{"compound": "FeNiTe", "space_group": "#164", "method": "rVV10", "lattice parameter along the a axis [angstrom]": 4.059, "unit-cell parameter c [angstrom]": 7.746, "mass per unit volume [g/cm^3]": 7.275, "mean NN distance [angstrom]": 2.513, "average spacing between adjacent layers [angstrom]": 7.746}
{"compound": "FeNi6Ga", "space_group": "P4/mmm", "method": "PBEsol", "lattice parameter along the a axis [angstrom]": 3.514, "unit-cell parameter c [angstrom]": 6.978, "mass per unit volume [g/cm^3]": 9.205, "mean NN distance [angstrom]": 2.458, "mean bond length at the Ga site for 12-fold coordination [angstrom]": 2.498}
{"compound": "Al2S3", "space_group": "I41md", "method": "r2SCAN", "lattice parameter along the a axis [angstrom]": 6.742, "unit-cell parameter c [angstrom]": 10.58}
{"compound": "γ-dinickel orthosilicate", "system": "H_O, 12.5% H-doped", "method": "HSE06", "lattice parameter along the a axis [angstrom]": 8.128, "average distance from the dopant site to its nearest neighbor [angstrom]": 1.474, "volumetric strain based on volume per atom [%]": 2.460}
{"compound": "Ca6O8Ta", "space_group": "#139", "system": "P_O (6-fold site), site fraction 1/16", "method": "r2SCAN", "lattice parameter along the a axis [angstrom]": 6.856, "unit-cell parameter c [angstrom]": 9.714, "doped-site bond distance d_avg, averaged over the 6 nearest neighbours [angstrom]": 2.555, "volumetric strain based on volume per atom [%]": 7.096}
{"compound": "Cd7SnS2Se6", "space_group": "P1", "method": "r2SCAN", "lattice parameter along the a axis [angstrom]": 4.007, "lattice constant b [angstrom]": 6.943, "unit-cell parameter c [angstrom]": 13.28}
{"compound": "niobium(II) sulfide (NbS)", "space_group": "#156", "system": "Ga_Nb, site fraction 1/18", "method": "r2SCAN", "lattice parameter along the a axis [angstrom]": 3.307, "unit-cell parameter c [angstrom]": 3.337, "doped-site bond distance d_avg, averaged over the 6 nearest neighbours [angstrom]": 2.577, "volumetric strain based on volume per atom [%]": 1.119}
{"compound": "ordered PbSe0.5Te0.5", "space_group": "#6", "method": "r2SCAN", "remark": "doubtful: the k-mesh, or the interpolation on it, may be too coarse", "lattice parameter along the a axis [angstrom]": 6.499, "lattice constant b [angstrom]": 6.366}
{"compound": "CuMo", "space_group": "#123", "method": "r2SCAN", "lattice parameter along the a axis [angstrom]": 2.570, "unit-cell parameter c [angstrom]": 4.109, "mass per unit volume [g/cm^3]": 9.761, "mean NN distance [angstrom]": 2.570, "minimum atomic pair distance r_min [angstrom]": 2.570}
{"compound": "ordered RuCl2.5I0.5", "space_group": "#38", "system": "Mn_Ru, site fraction 1/8", "method": "r2SCAN+rVV10", "lattice parameter along the a axis [angstrom]": 5.744, "lattice constant b [angstrom]": 10.64, "unit-cell parameter c [angstrom]": 6.427, "doped-site bond distance d_avg, averaged over the 8 nearest neighbours [angstrom]": 2.609, "volumetric strain based on volume per atom [%]": 1.456}
{"compound": "InSbSTe2", "space_group": "Pm", "method": "HSE06+D3", "lattice parameter along the a axis [angstrom]": 7.064, "lattice constant b [angstrom]": 4.116, "unit-cell parameter c [angstrom]": 10.22, "mass per unit volume [g/cm^3]": 6.032, "mean NN distance [angstrom]": 2.787, "conventional unit cell angle β [degrees]": 104.1}
{"compound": "Sc2Ge", "space_group": "P4/nmm", "method": "r2SCAN", "lattice parameter along the a axis [angstrom]": 4.073, "unit-cell parameter c [angstrom]": 7.460}
{"compound": "Al8C11ClTa4Ti16", "space_group": "#160", "method": "r2SCAN", "lattice parameter along the a axis [angstrom]": 6.178, "unit-cell parameter c [angstrom]": 48.66}
{"compound": "ErKS2", "space_group": "#166", "system": "La_Er, site fraction 1/7", "method": "PBEsol", "lattice parameter along the a axis [angstrom]": 4.014, "unit-cell parameter c [angstrom]": 21.68, "doped-site bond distance d_avg, averaged over the 6 nearest neighbours [angstrom]": 2.842, "volumetric strain based on volume per atom [%]": 1.748}
{"compound": "Al2Ir4MoNb", "space_group": "#123", "method": "r2SCAN", "lattice parameter along the a axis [angstrom]": 4.051, "unit-cell parameter c [angstrom]": 7.010, "mass per unit volume [g/cm^3]": 14.61, "mean NN distance [angstrom]": 2.630, "mean bond length at the Nb site for 12-fold coordination [angstrom]": 2.809}
{"compound": "Ba3NF3", "space_group": "P21/m", "system": "Se substituting for N, 1 in 4", "method": "HSE06", "lattice parameter along the a axis [angstrom]": 7.713, "lattice constant b [angstrom]": 4.178, "unit-cell parameter c [angstrom]": 10.68, "doped-site bond distance d_avg, averaged over the 6 nearest neighbours [angstrom]": 3.113, "volumetric strain based on volume per atom [%]": 5.002}
{"compound": "ordered SrAu2Ga0.5Al1.5", "space_group": "#115", "method": "r2SCAN", "lattice parameter along the a axis [angstrom]": 4.494, "unit-cell parameter c [angstrom]": 10.51}
{"compound": "ordered HgS0.25Se0.5Te0.25", "space_group": "#121", "method": "r2SCAN", "lattice parameter along the a axis [angstrom]": 6.221, "unit-cell parameter c [angstrom]": 12.40}
{"compound": "Br6Mn2Pb", "space_group": "#12", "method": "r2SCAN+D3(BJ)", "lattice parameter along the a axis [angstrom]": 16.82, "lattice constant b [angstrom]": 3.982, "unit-cell parameter c [angstrom]": 8.150, "mass per unit volume [g/cm^3]": 4.921, "mean NN distance [angstrom]": 2.719, "conventional unit cell angle β [degrees]": 99.96}
{"compound": "AlB2", "space_group": "P6/mmm", "system": "O substituting for B, 3.12% O", "method": "r2SCAN", "lattice parameter along the a axis [angstrom]": 3.024, "unit-cell parameter c [angstrom]": 3.266, "doped-site bond distance d_avg, averaged over the 3 nearest neighbours [angstrom]": 1.670, "volumetric strain based on volume per atom [%]": 1.732}
{"compound": "Co2Fe3Mn2Ni3", "space_group": "#6", "method": "PBEsol", "lattice parameter along the a axis [angstrom]": 6.025, "lattice constant b [angstrom]": 2.447, "unit-cell parameter c [angstrom]": 7.394}
{"compound": "AlO4W", "space_group": "#12", "system": "Ir_W, site fraction 1/6", "method": "HSE06", "lattice parameter along the a axis [angstrom]": 9.094, "lattice constant b [angstrom]": 5.708, "unit-cell parameter c [angstrom]": 4.553, "doped-site bond distance d_avg, averaged over the 6 nearest neighbours [angstrom]": 1.989, "volumetric strain based on volume per atom [%]": -0.009}
{"compound": "C4MoSiTi2", "space_group": "#156", "method": "r2SCAN", "lattice parameter along the a axis [angstrom]": 3.235, "unit-cell parameter c [angstrom]": 10.88}
{"compound": "HfNb2Mo", "space_group": "F-43m", "system": "Ta substituting for Hf, 1 in 8", "method": "r2SCAN", "lattice parameter along the a axis [angstrom]": 6.603, "doped-site bond distance d_avg, averaged over the 8 nearest neighbours [angstrom]": 2.797, "volumetric strain based on volume per atom [%]": -0.459}
{"compound": "Hf6VCN6", "space_group": "I4/mmm", "method": "r2SCAN", "lattice parameter along the a axis [angstrom]": 3.161, "unit-cell parameter c [angstrom]": 31.80}
{"compound": "rock-salt scandium monosulphide", "system": "Cr_Sc, site fraction 1/16", "method": "r2SCAN", "lattice parameter along the a axis [angstrom]": 5.220, "doped-site bond distance d_avg, averaged over the 6 nearest neighbours [angstrom]": 2.600, "volumetric strain based on volume per atom [%]": 0.106}
{"compound": "FeNiPdPt", "space_group": "#119", "method": "PBEsol", "lattice parameter along the a axis [angstrom]": 3.797, "unit-cell parameter c [angstrom]": 7.222, "mass per unit volume [g/cm^3]": 13.27, "mean NN distance [angstrom]": 2.620, "minimum atomic pair distance r_min [angstrom]": 2.620}
{"compound": "In3O2Sr9", "space_group": "#147", "system": "Ga_In (site 1 of 2), site fraction 1/9", "method": "r2SCAN", "lattice parameter along the a axis [angstrom]": 7.470, "unit-cell parameter c [angstrom]": 9.149, "doped-site bond distance d_avg, averaged over the 12 nearest neighbours [angstrom]": 3.700, "volumetric strain based on volume per atom [%]": -0.520}
{"compound": "Cu3Sn", "system": "(0001)-oriented slab, thickness ≈ 8 Å", "method": "PBEsol", "lattice parameter along the a axis [angstrom]": 5.495, "mean NN distance [angstrom]": 2.600, "z_max − z_min of the atomic positions [angstrom]": 6.723}
{"compound": "HfOTi2", "system": "(100)-oriented slab, approximately 9 Å thick, indexed in the unit cell of the ordered structure", "method": "PBEsol", "lattice parameter along the a axis [angstrom]": 2.988, "lattice constant b [angstrom]": 8.285, "mean NN distance [angstrom]": 2.106, "z_max − z_min of the atomic positions [angstrom]": 7.149}
{"compound": "Y2ScGa2", "space_group": "P4/mbm", "method": "PBEsol", "lattice parameter along the a axis [angstrom]": 7.393, "unit-cell parameter c [angstrom]": 4.213}
{"compound": "Co3Fe3Ni", "space_group": "#107", "method": "r2SCAN", "lattice parameter along the a axis [angstrom]": 2.481, "unit-cell parameter c [angstrom]": 25.53, "mass per unit volume [g/cm^3]": 8.517, "mean NN distance [angstrom]": 2.472, "minimum atomic pair distance r_min [angstrom]": 2.458}